Calculated properties

Task: estimate the DFT-r2SCAN result for a (100)-oriented surface of Ca4 N1 Pd2 in I4/mmm (4.7 Å thin film).
Answer: density of states within about 0.2 eV of the Fermi level 0.458 states/eV per atom

Q: What does DFT-r2SCAN give for a (010) thin film of Al3 Au2 Ni1 Sc2 Zr1 (film thickness ca. 12 Å, Miller–Bravais indices {10-10} in the underlying hexagonal lattice)?
A: The density of states within about 0.2 eV of the Fermi level is 0.627 states/eV per atom.

Task: estimate the HSEsol result for a (101̄0)-oriented surface of Ge2 Pd3 Si1 Ti3 in P6̄2m (17.0 Å thin film).
Answer: density of states within about 0.2 eV of the Fermi level 0.365 states/eV per atom

Q: What does DFT-HSE06 give for a (100) film of Ni2AgSn (about 9 Å thick ({0001} on the underlying hexagonal axes), with Ge for the outermost Sn)?
A: The density of states within about 0.2 eV of the Fermi level is 0.391 states/eV per atom.

Task: estimate the PBEsol+SOC result for Co1 Ir3 in P6̄m2.
Answer: density of states within about 0.2 eV of the Fermi level 1.142 states/eV per atom, largest spin moment on one atom 1.615 μB and largest orbital moment on one atom, in size 0.046 μB

Q: What does DFT-HSE06 give for a (101̄0)-oriented surface of Co1 Pd1 in P3̄m1 (4.6 Å thin film)?
A: The density of states within about 0.2 eV of the Fermi level is 0.344 states/eV per atom, the spin polarisation near the Fermi level is -30.58 % and the largest spin moment on one atom is 2.275 μB.

Q: What does DFT (LDA) give for a (010)-oriented surface of Nb1 Rh1 in P2₁/m (9.1 Å thin film)?
A: The density of states within about 0.2 eV of the Fermi level is 1.095 states/eV per atom.

Q: What does WC give for Sr2PdAuIn4 in Amm2?
A: The density of states within about 0.2 eV of the Fermi level is 0.420 states/eV per atom.

Q: What does DFT-r2SCAN give for a (101) thin film of Cu1 In1 Sn1 (approx. thickness: 11 Å, orientation: {111} (parent cubic basis), substitution: Au for outermost In)?
A: The density of states within about 0.2 eV of the Fermi level is 0.447 states/eV per atom.

Q: What does DFT-PBEsol give for a (100)-oriented surface of Cu1 Pt2 in Pnma (7.6 Å thin film)?
A: The density of states within about 0.2 eV of the Fermi level is 1.016 states/eV per atom.

Task: estimate the rev-vdW-DF2 result for a (100)-oriented surface of In2 Rh2 Sn1 in P4/mbm (10.6 Å thin film).
Answer: density of states within about 0.2 eV of the Fermi level 0.614 states/eV per atom

Q: What does DFT-HSE06 give for Ta4Mo3 in R-3m?
A: The density of states within about 0.2 eV of the Fermi level is 0.609 states/eV per atom.

Task: estimate the DFT-HSE06 result for a (112̄0) thin film of Al1 Pt2 Si1 Zn4 (thickness ≈ 10 Å, indices referred to the ordered cell, Rh substituted for the outermost Pt).
Answer: density of states within about 0.2 eV of the Fermi level 0.277 states/eV per atom

Task: estimate the N12 result for the (100) surface of HfCo2Al5 in I4/mmm (9.8 Å film).
Answer: density of states within about 0.2 eV of the Fermi level 0.677 states/eV per atom

Q: What does DFT-PBEsol give for Sn2 V1 in I4/mcm?
A: The density of states within about 0.2 eV of the Fermi level is 0.750 states/eV per atom.

Task: estimate the DFT-r2SCAN result for a (110) thin film of As1 Mn1 Mo1 (thickness ≈ 8 Å, indices referred to the ordered cell, Fe substituted for the outermost Mn).
Answer: density of states within about 0.2 eV of the Fermi level 0.470 states/eV per atom